Sc3ZrTi2Co6 (space group Cmmm) by r2SCAN+rVV10 (remark: doubtful: it includes the strain energy of another functional's geometry) -> enthalpy of mixing ΔH_mix from the P4/mmm end members ScTiCo2 and ScZrCo2 10.71 meV atom⁻¹